Calculated properties

Sn$_4$S$_6$TeSe (space group R3m) was studied in B3LYP (remark: doubtful: it includes the strain energy of another functional's geometry), where its energy of mixing from Sn2S3Se and Sn2S3Te in the R-3m structure equals 4.168 meV/atom.